Calculated properties

r²SCAN+rVV10 gives BaP2PbSe6 in P-1 a volume of 27.5 Å³/atom. HSE06 hybrid DFT gives IO2Ta in Cmcm a volume of 20.5 Å³/atom. r²SCAN+rVV10 predicts that Ag2HgBr4 (silver tetrabromomercurate) in I-4 has a volume of 30.1 Å³/atom. GGA-PBE predicts that BaBi2Ca2 in P-3m1 has a volume of 41.3 Å³/atom.